compound; symmetry; method; ordinary refractive index at 589 nm; n_c(589 nm)
ilmenite nickel titanium oxide; R-3; r²SCAN+U shifted to the HSE06 gap; 2.37; 2.23
TlCdClF2; P4mm; r²SCAN+rVV10 shifted to the HSE06 gap; 1.90; 1.88